Computed values

Compound; Symmetry; System; Functional; Remark; Energy of formation [eV]
triclinic Sr₃Pd₃Si; P-1, no. 2; neutral Sr vacancy (V_Sr) (next to 6 Pd and 2 Si), 28-atom cell, chemical potentials of the pure elements; r2SCAN; -; 2.3
tetragonal La₂ScZn; P4mm, no. 99; neutral H at an interstitial site (Hᵢ), 32-atom cell, chemical potentials of the pure elements; LDA; doubtful: it includes the strain energy of another functional's geometry; -1.1
tetragonal MnFe₉Co₂; P4/mmm, no. 123; neutral Mn on the Fe site (Mn_Fe) (site 4 of 4), 24-atom cell, chemical potentials of the pure elements; r2SCAN; -; 0.5
Al2AsSb; R-3m; neutral Al vacancy, 28-atom cell, from the pure elements; r2SCAN; -; 0.3